First-principles data

Formula, Space group, System, Method, Remark, Formation energy [eV per atom], experiment
VNbCN, P3m1, -, DFT-PBE, -, -0.74, -
GaTlSSe, P3m1, "ultrathin sheet, layer number N = 1", PBEsol+D3, doubtful: it includes the strain energy of another functional's geometry, -0.31, -
BiMg2Sb3O12, Cmm2, -, DFT (LDA), doubtful: it includes the strain energy of another functional's geometry, -2.03, -
ZrHf2STe3Se2, Cm, -, r2SCAN+rVV10, doubtful: it includes the strain energy of another functional's geometry, -1.32, -
MoHfSi, Pnma, -, DFT-PBEsol, -, -0.75, -
Na3Bi, Fm-3m, -, PBEsol+D3(BJ), doubtful: it includes the strain energy of another functional's geometry, -0.41, "Na3Bi (hexagonal, P63/mmc): formation enthalpy = -45.5 kcal/mol (298 K)"
zinc metagermanate, C2/m, -, DFT-PBEsol, -, -1.62, -
Zn5CdTe2SSe3, Cm, -, DFT (LDA), -, -0.56, -